Calculated properties

formula, space group, case, functional, remark, result
ScGe₂SbS₅, "P3m1, trigonal", (0001) plane strained biaxially by -1%, rev-vdW-DF2, -, unit-cell parameter a 3.770 angstrom; c lattice constant 15.41 angstrom; volumetric mass density 4.133 g cm⁻³; average nearest-neighbor distance 2.618 angstrom; shortest bond length from S to its first coordination sphere 2.503 angstrom; maximum distance from S to its first-shell neighbors 2.926 angstrom
tungsten triselenide, "Pm-3m, cubic", -, TPSS, doubtful: it includes the strain energy of another functional's geometry, ΔE (vs. P-421m phase) 203.6 meV atom⁻¹